Simulation summary

Silver incorporated on the rhodium sublattice in BaIn9Rh2 in P6/mmm (1 out of 4) was studied in MS-B86bl, where its density of states N(E) averaged over approximately E_F ± 0.4 eV equals 0.369 states/eV per atom.